{"formula": "clean GaAs(110)", "case": "neutral P atom on As's site, 1.35 nm² cell", "xc": "r²SCAN+rVV10", "mean length of the P atom's bonds to the host (in the top atomic layer) [Å]": 2.34, "mean length of the P atom's bonds to the host (in the second atomic layer) [Å]": 2.37, "mean length of the P atom's bonds to the host (in the third atomic layer) [Å]": 2.39, "mean length of the P atom's bonds to the host (in the fourth atomic layer) [Å]": 2.38, "mean length of the P atom's bonds to the host (in the sixth atomic layer) [Å]": 2.38}
{"formula": "H-covered Si(001)-2×1, strained by +1.5% in its plane", "case": "neutral P atom on Si's site, 2.44 nm² cell", "xc": "r²SCAN+rVV10", "mean length of the P atom's bonds to the host (in the sixth atomic layer) [Å]": 2.35, "mean length of the P atom's bonds to the host (in the ninth atomic layer) [Å]": 2.36, "mean length of the P atom's bonds to the host (in the top atomic layer, without that site's H) [Å]": 2.33}